DFT results

| formula | space group | system | method | result |
|---|---|---|---|---|
| Na2Sb2Se3S | #6 | - | PET-OMat-S (machine-learned potential) | speed of sound (shear waves, polycrystal) 2.055 km s⁻¹; ΘD (elastic) 230.2 K |
| BaBi2O6 | #70 | (0 1 0) surface, 8.1 Å thick | hybrid DFT (HSE06) | electron affinity χ 4.6 eV |